Simulation summary

Sn$_7$InPt$_4$ (space group #215)
functional: DFT (r2SCAN)
compression modulus: 107 GPa

PbSi2Ge3 (space group P3m1)
functional: DFT (PBEsol)
compression modulus: 62 GPa

Hf2TiSiC4 (space group P3m1)
functional: DFT (PBEsol)
compression modulus: 166 GPa

Zn$_3$CdMg$_2$O$_6$ (space group #156)
functional: MACE-MPA-0 (machine-learned potential)
compression modulus: 157 GPa

Ag$_2$LaCaAs$_2$ (space group #164)
functional: DFT (PBEsol)
compression modulus: 68 GPa

CdCuSi (space group F-43m)
functional: SevenNet-l3i5 (machine-learned potential)
compression modulus: 72 GPa

Sn$_2$GePb$_5$ (space group #6)
functional: PET-MAD-S 1.6 (machine-learned potential)
compression modulus: 38 GPa

PtPdTi$_6$ (space group #200)
functional: PET-OMat-S (machine-learned potential)
compression modulus: 144 GPa